First-principles data

Ge2BiInTe5 (P3m1), neutral tellurium vacancy defect (site 4 of 5), 36-atom supercell, elemental reference states by HSE06 (remark: doubtful: it includes the strain energy of another functional's geometry) => defect formation energy 1.26 eV
Au3RhIr3La8 (R-3m), neutral iridium vacancy defect, 30-atom supercell, elemental reference states by BLYP (remark: doubtful: it includes the strain energy of another functional's geometry) => defect formation energy 2.22 eV
AlV3 (Cmmm), neutral vanadium vacancy defect (next to 4 Al and 10 V), Al-rich limit, 36-atom supercell by WC (remark: doubtful: it includes the strain energy of another functional's geometry) => defect formation energy 2.34 eV
SnCd3Se4 (P4/mmm), neutral tin antisite on the cadmium site (site 2 of 2), 32-atom supercell, elemental reference states by LDA (remark: doubtful: it includes the strain energy of another functional's geometry) => defect formation energy -0.06 eV
ScGe2 (C2/c), neutral scandium vacancy defect, Ge-rich limit, 48-atom supercell by r²SCAN => defect formation energy 2.13 eV
ZnPd6Zr (P4/mmm), neutral palladium antisite on the zinc site, 32-atom supercell, elemental reference states by HSE06 (remark: doubtful: it includes the strain energy of another functional's geometry) => defect formation energy 1.53 eV
Zr5AlSn2 (C2/c), neutral Sn-on-Zr antisite (15-fold site), 32-atom cell, from the pure elements by HSE06 (remark: doubtful: it includes the strain energy of another functional's geometry) => defect formation energy 0.92 eV
ordered GeS0.375Se0.5Te0.125 (Pm), neutral selenium antisite on the sulfur site (site 3 of 3), 32-atom supercell, elemental reference states by PET-MAD-S 1.6 (machine-learned potential) (remark: doubtful: it includes the strain energy of another functional's geometry) => defect formation energy 0.13 eV
ordered Zr0.75Ti0.25N (Cmmm), neutral titanium vacancy defect, 32-atom supercell, elemental reference states by PBEsol => defect formation energy 3.25 eV
MoTa2 (I4/mmm), neutral hydrogen at an interstitial site, Ta-rich limit, 27-atom supercell by BLYP (remark: doubtful: it includes the strain energy of another functional's geometry) => defect formation energy 0.10 eV
Ni9PtMn2 (Cmmm), neutral nitrogen at an interstitial site, 24-atom supercell, elemental reference states by PBEsol => defect formation energy -0.16 eV
ordered Ga0.5Al0.5P0.75As0.25 (C2), neutral phosphorus antisite on the arsenic site, 32-atom supercell, elemental reference states by LDA (remark: doubtful: it includes the strain energy of another functional's geometry) => defect formation energy -0.19 eV
TiAg3F7 (R3m), neutral interstitial fluorine, 33-atom supercell, elemental reference states by r²SCAN => defect formation energy -1.04 eV
Zn2CuNiPt2Ti2 (P-4m2), neutral zinc vacancy defect, 32-atom supercell, elemental reference states by PBEsol => defect formation energy 2.02 eV
Ni8PdPtFe2 (P4/mmm), neutral palladium vacancy defect, 48-atom supercell, elemental reference states by MACE-MPA-0 (machine-learned potential) => defect formation energy 1.03 eV
ordered Rb0.8K0.2H (R-3m), neutral rubidium vacancy defect (site 2 of 2), 40-atom supercell, elemental reference states by r2SCAN+D4 => defect formation energy 3.40 eV
Zn5PtLa6 (C2/m), neutral zinc vacancy defect (next to 8 La, 2 Pt and 4 Zn), 36-atom supercell, elemental reference states by r²SCAN => defect formation energy 0.92 eV
Au5Ta (P4/mmm), neutral tantalum vacancy defect, Au-rich limit, 24-atom supercell by r²SCAN => defect formation energy 1.11 eV
NiCdCs2F6 (Fm-3m), neutral cesium vacancy defect, 30-atom supercell, elemental reference states by PBEsol (remark: not the ground state) => defect formation energy 4.67 eV
Mo2TaSe2Te4 (P3m1), neutral molybdenum antisite on the tantalum site, 36-atom supercell, elemental reference states by optB88-vdW (remark: doubtful: it includes the strain energy of another functional's geometry) => defect formation energy 0.52 eV
Mn3ZnC2 (P63/mmc), neutral C-on-Zn antisite, 48-atom cell, from the pure elements by PBEsol => defect formation energy 3.15 eV
Bi2AuSb (R-3m), neutral bismuth vacancy defect, 28-atom supercell, elemental reference states by N12 (remark: doubtful: it includes the strain energy of another functional's geometry) => defect formation energy 0.33 eV
VP2O7 (P1), neutral oxygen vacancy defect (site 1 of 4), 40-atom supercell, elemental reference states by r²SCAN => defect formation energy 2.67 eV
VMoS3Se (Pmm2), neutral sulfur vacancy defect (site 2 of 3), 24-atom supercell, elemental reference states by HSE06+D3(BJ) (remark: doubtful: it includes the strain energy of another functional's geometry) => defect formation energy 2.84 eV
YAcNa2Se4 (P2/m), neutral actinium vacancy defect, 32-atom supercell, elemental reference states by TPSS (remark: doubtful: it includes the strain energy of another functional's geometry) => defect formation energy 8.49 eV
Nb4Rh (R-3m), neutral Rh vacancy, 35-atom cell, Nb-rich by N12 (remark: doubtful: it includes the strain energy of another functional's geometry) => defect formation energy 3.08 eV
Pd3MgP (P-1), neutral palladium antisite on the phosphorus site, 30-atom supercell, elemental reference states by PET-OMat-S (machine-learned potential) => defect formation energy 1.63 eV
PbInRh3S2 (R-3m), neutral rhodium antisite on the sulfur site, 28-atom supercell, elemental reference states by PET-OMAD-S (machine-learned potential) => defect formation energy 2.82 eV
Ru3Ir2Cu2Al3 (P-1), neutral Ru-on-Ir antisite, 30-atom cell, from the pure elements by BEEF-vdW (remark: doubtful: it includes the strain energy of another functional's geometry) => defect formation energy 0.58 eV
Al4GaInP6 (P3m1), neutral phosphorus vacancy defect (site 4 of 6), 48-atom supercell, elemental reference states by BEEF-vdW (remark: doubtful: it includes the strain energy of another functional's geometry) => defect formation energy 4.07 eV
AlIn6PSb6 (P1), neutral aluminum antisite on the antimony site (site 4 of 6), 28-atom supercell, elemental reference states by r²SCAN (remark: doubtful) => defect formation energy 2.12 eV
SrPd3Au2 (P6/mmm), neutral Au-on-Pd antisite, 36-atom cell, from the pure elements by HSE06 (remark: doubtful: it includes the strain energy of another functional's geometry) => defect formation energy -0.17 eV